First-principles data

Crystal; Symmetry; System; Functional; Remark; ΔEf [eV atom⁻¹]
Sc₄In₃N₇; R-3m, #166; ordering with R-3m symmetry, 29% of pairs unlike; WC; -; -1.32
Mg2CdZnO4; Cm; -; MACE-MPA-0 (machine-learned potential); -; -2.04
MnVO4; Cmmm; -; DFT-r2SCAN; doubtful: it includes the strain energy of another functional's geometry; -2.36
TiTa₈AlC₆; P-6m2, #187; -; RPBE; doubtful: it includes the strain energy of another functional's geometry; -0.57
PbMgSe₂; P3m1, #156; -; PET-MAD-S 1.6+D3(BJ) (machine-learned potential); -; -0.91
Ru₂AsSe; Pmm2, #25; -; DFT-r2SCAN; -; 0.08
Au₂InAs; Pmn2₁, #31; -; DFT-PBE; doubtful: it includes the strain energy of another functional's geometry; 0.02
YScInN₃; P-3m1, #164; ordering with P-3m1 symmetry, 0% of pairs unlike; optB88-vdW; doubtful: it includes the strain energy of another functional's geometry; -1.35
Ge3Sb4; P63/m; -; DFT-PBE; doubtful; 0.25
PtCo₂Si₆; Immm, #71; -; DFT-PBEsol; doubtful: it includes the strain energy of another functional's geometry; -0.56
cubic perovskite BaBiO₃; -; -; SevenNet-l3i5 (machine-learned potential); -; -1.81
ZrTa₃Si₄; Pmm2, #25; -; RPBE; doubtful: it includes the strain energy of another functional's geometry; -0.27